{"formula": "ScZr₂TaC₄", "sg": "P2/m", "xc": "r²SCAN", "mean Bader charge (Sc) [e]": 1.73, "mean Bader charge (Zr) [e]": 1.99, "mean Bader charge (Ta) [e]": 2.07, "mean Bader charge (C) [e]": -1.94}
{"formula": "Ca2GeS3", "sg": "Immm", "xc": "r²SCAN", "mean Bader charge (Ca) [e]": 1.51, "mean Bader charge (Ge) [e]": 0.90, "mean Bader charge (S) [e]": -1.31}
{"formula": "Sc₆Zr₂O", "sg": "C2/m", "xc": "r²SCAN", "mean Bader charge (Zr) [e]": -1.37, "mean Bader charge (O) [e]": -1.57}
{"formula": "C₄H₈Br₂CdO₄Pb₂", "sg": "P1̄", "xc": "r²SCAN+rVV10", "mean Bader charge (Pb) [e]": 1.36, "mean Bader charge (Cd) [e]": 1.23, "mean Bader charge (H) [e]": 0.02, "mean Bader charge (C) [e]": 0.50, "mean Bader charge (O) [e]": -1.19, "mean Bader charge (Br) [e]": -0.65}